Simulation summary

HSE run on Be2C in Fm-3m finished: calculated lowest direct bandgap = 5.144 eV
optB88-vdW run on TiSi2O6 in C222, -0.75% biaxial strain in the (100) plane finished: calculated lowest direct bandgap = 4.216 eV